- silanol-terminated SiO₂ (α-cristobalite, (101) face) with 4.9 single ≡Si–OH sites per nm², C atom (in C13H17HfO4; bonded to H, O and 2 C) of the adsorbed product of the step O-Hf(MeCp)2(OMe)* + O3 → O-Hf(MeCp)(OMe)(MeCpO3)* (earlier: Hf(MeCp)2Me(OMe) binds at O-H and loses Me as CH4), surface concentration Γ = 0.61 nm⁻²: r2SCAN on r2SCAN+rVV10 geometries (remark: the product may have lower forms) ground-state QTAIM charge of C 0.46 e, q_Bader(C) with the core hole (hole charge included) -0.53 e, Bader electrons gained by the adsorbate upon core-hole creation (overestimates the charge transfer) 0.07